crystal & system & functional & result \\
\hline
HfO$_{2}$ with the monoclinic P21/c structure, Dy acceptors on 12.5% of the cation sublattice, O-site vacancies (3.12%) providing charge compensation & stress-free, one quasi-random Hf28Dy4O62 cell & r2SCAN+rVV10 & effective CN of Dy 6.6; mean bond length of dysprosium atoms 2.285 Å; effective CN of Hf 6.5; mean bond length of hafnium atoms 2.120 Å; effective CN of O 3.4; mean bond length of oxygen atoms 2.134 Å \\
HfO$_{2}$ with the monoclinic P21/c structure, Dy acceptors on 18.8% of the cation sublattice, O-site vacancies (4.69%) providing charge compensation & stress-free, one quasi-random Hf26Dy6O61 cell & r2SCAN+rVV10 & effective CN of Dy 6.6; mean bond length of dysprosium atoms 2.287 Å; effective CN of Hf 6.4; mean bond length of hafnium atoms 2.116 Å; effective CN of O 3.3; mean bond length of oxygen atoms 2.138 Å \\
antipolar orthorhombic Pbca Hf$_{0.5}$Zr$_{0.5}$O$_{2}$ with a dysprosium cation fraction of 12.5% and a compensating oxygen-vacancy concentration of 3.12% of O sites & stress-free, one quasi-random Hf14Zr14Dy4O62 cell & r2SCAN+rVV10 & effective CN of Dy 6.7; mean bond length of dysprosium atoms 2.295 Å; effective CN of Hf 6.6; mean bond length of hafnium atoms 2.125 Å; effective CN of Zr 6.6; mean bond length of zirconium atoms 2.143 Å \\